DFT results

| crystal | symmetry | case | functional | result | experiment |
|---|---|---|---|---|---|
| Si2Te | Cmcm | at 2 GPa | r2SCAN+rVV10 | lowest ω_opt(Γ) (< 0 if imaginary) 34.52 cm-1 | - |
| Na2TlInF6 | R3 | - | SevenNet-0 (machine-learned potential) | lowest ω_opt(Γ) (< 0 if imaginary) 48.97 cm-1 | - |
| WVS3Se | P3m1 | +0.5% biaxial strain in the (0001) plane | r2SCAN+D3(BJ) | lowest ω_opt(Γ) (< 0 if imaginary) 30.49 cm-1 | - |
| Cd3ZnSeTe3 | R3m | - | HISS | lowest ω_opt(Γ) (< 0 if imaginary) 27.51 cm-1 | - |
| In3AlNP3 | Cm | +5.4% shear strain between [001] and [010] | GGA-PBEsol | lowest ω_opt(Γ) (< 0 if imaginary) 53.16 cm-1 | - |
| Sc3MgIn2 | P4/mmm | - | GGA-PBEsol | lowest ω_opt(Γ) (< 0 if imaginary) 80.95 cm-1; phonon-limited basal-plane resistivity at 300 K 28.28 uOhm cm; c-axis electron-phonon resistivity at 300 K 60.38 uOhm cm; λ 0.174; mean free path of electrons at 300 K 7.131 nm | - |
| wurtzite BeO | P63mc | +2% uniaxial strain along [1-100] | GGA-PBEsol | lowest ω_opt(Γ) (< 0 if imaginary) 322.6 cm-1; average high-frequency dielectric constant 3.133; direction-averaged n(0) 1.770 | unstrained BeO (hexagonal, P63mc): refractive index = 1.72 (at 589 nm); unstrained BeO (wurtzite, P63mc): electronic permittivity = 3 |
| RhAs | P63/mmc | on the lattice of RhSb | HISS | lowest ω_opt(Γ) (< 0 if imaginary) -66.29 cm-1 | - |